formula  system  method  remark  result
Si3H8* → SiH3SiHSiH3* + H*, Ni/Si-terminated NiSi(111), 0.6 iPr-dad nm⁻² precoverage  1.54 nm² cell, iPr-dad: 1,4-diisopropyl-1,4-diazabutadiene  RPBE//rev-vdW-DF2  not checked against measurements; an adsorbed state may be short-lived  reaction energy at infinite separation of the adsorbed species -1.29 eV
amorphous In-Ga-Zn oxide (In:Ga:Zn = 2:1:3)  Zn atom (neighbours O at 1.99, 2.01 and 2.07 Å; H at 1.66 Å; nearest metal Zn at 2.88 Å; 1.66 Å from the defect) at interstitial H (charge -1; as H on metal; nearest metals Zn at 1.7 Å, Zn at 1.7 Å, Zn at 2.6 Å, Zn at 2.7 Å and Zn at 3.0 Å)  r²SCAN  such values missed their lab check; a learned potential made the glass; usually not the lowest form at this charge; includes a lasting rearrangement of the glass  ⁶⁷Zn NQCC (C_Q) 20.1 MHz; EFG asymmetry parameter η 0.26
1T-HfS2  potassium interstitial defect (K_i)  r²SCAN+rVV10 with HSE06 band edges  a lower state may be missing  max. stable charge state q 1 e; minimum stable charge q_min 0.00 e
diamond(100)-(2×1), with one H on each dimer atom, after replacing 11.9 H per nm² by F  reaction H(surface) + 1/2 F2(g) → F(surface) + 1/2 H2(g), in-plane supercell area: 1.01 nm2  rev-vdW-DF2//r²SCAN+rVV10  r2SCAN+rVV10 missed its lab check on metals  average ΔE of reaction over the coverage range from zero to the present coverage -1.82 eV
amorphous In-Ga-O with In:Ga = 2:1  O atom (bonded to 3 Ga; 2.60 Å from the defect) at an O vacancy (charge 0; the missing O was bonded to 2 In and 2 Ga; nearest metals Ga at 1.6 Å, Ga at 1.7 Å, In at 2.6 Å, In at 2.8 Å and Ga at 3.4 Å)  LAK on r²SCAN geometries  such values missed their lab check; a learned potential made the glass; includes a lasting rearrangement of the glass  ¹⁷O quadrupole coupling constant (C_Q) 4.92 MHz
H-covered Ge(001)-2×1  reaction SnCl2(g) + H* → SnHCl2* (insertion in a surface bond) at a surface Ge atom, 2.56 nm² cell  HSE06-D3(BJ)//r²SCAN+rVV10 with a CCSD(T) cluster correction  not checked against measurements; a lower path may exist  surface reaction barrier from the adsorbed reactant, E_act 1.58 eV; transition-state energy relative to the separated reactants 0.78 eV; activation energy for the back reaction 1.49 eV; overall energy barrier (largest rise from any state to a later one) 1.58 eV
F-terminated bixbyite In2O3(111) (3.4 F nm⁻²)  reaction In* + 3 F* + 2 N2H4(g) → In vacancy + InF3(N2H4)2(g) at a top In atom (originally bonded to 3 O and 3 F), in-plane supercell area: 1.78 nm2  RPBE//r²SCAN+rVV10  not checked against measurements  total reaction energy per atom removed 1.88 eV
amorphous In-Zn-O with In:Zn = 5:1  O atom (bonded to 1 In and 3 Zn; 3.86 Å from the defect) at interstitial H (charge -1; as a hydroxyl; nearest metals Zn at 2.5 Å, Zn at 2.7 Å, In at 2.8 Å, In at 2.8 Å and In at 2.9 Å)  r²SCAN  not checked against measurements; a learned potential made the glass; it may ionize in a larger cell; metals trap two of the electrons, and in HSE06 such forms are almost never as stable as charge +1; without the cell's charged background, about 0.2 eV higher per unit of positive charge; with the core hole its sign may differ  O 1s binding energy shift in the initial-state approximation, relative to the O mean in the pristine film -0.07 eV; initial-state O 1s core-level binding energy shift relative to the same atom in the defect-free structure 0.06 eV
V_N + 2H defect close to the interface of Si3N4 on the polar faces of Al0.25Ga0.75N  1.2 Å into a-Si3N4 from interface 1, where Si3N4 meets the metal-polar (0001) face of Al0.25Ga0.75N  r²SCAN  one site in one model; the glass itself may hold the carrier; the defect moves or rebonds away from this site; the same calculation in HSE06 missed its lab check  +3/+1 CTL relative to the Al0.25Ga0.75N VBM 0.92 eV
bare monoclinic HfO2(-111)  Cl atom (bonded to Hf of the surface) of the adsorbed product of the step TiCl3* → TiCl2* + Cl* (earlier: TiCl4 dissociates at its bond to Cl), coverage 0.76 per nm²  PBEsol ΔSCF on r²SCAN+rVV10 geometries  not checked against measurements; the product may have lower forms  ΔBE(Cl 2p3/2) vs. Cl bonded to Ti in TiCl4(g) -2.62 eV
m-ZrO2  silicon–aluminum defect pair (Si_Zr–Al_Zr), charge 0, spin 1/2, about C1 symmetry, nucleus: O with 1 Si at 1.66 Å and 2 Zr at 2.21 to 2.78 Å, 2.12 Å from the atom with the most spin  r²SCAN on HSE06 geometries  a lower, rearranged state exists  ¹⁷O quadrupole coupling constant 5.54 MHz; integrated spin magnetization in the atom's Voronoi volume 0.374 electrons
the aqueous cleavage of the Si-Ge bond of SiH2(GeH3)-GeH3 (a cluster model of SiGe) by F⁻ with NH4⁺  3 further explicit waters, etchant at 1 mol/L, its parts already together, an alternative to the lowest path found, associative path  ωB97M-V/SMD//B3LYP-D4  this method missed its lab check; rough, as a constrained structure stands in for a saddle; ωB97M-V's barriers for Ge and SiGe are far above those from measured etch rates  free energy of activation ΔG_act (25 °C, max. rise from reactants or any prior minimum) 98.8 kJ mol⁻¹